{"compound": "AgSbSe2S", "space_group": "Cmc21", "method": "r²SCAN+D4+SOC", "remark": "doubtful: it includes the strain energy of another functional's geometry", "energy of mixing from AgSbSe3 and AgSbS3 in the Cmcm structure [meV/atom]": 11.72}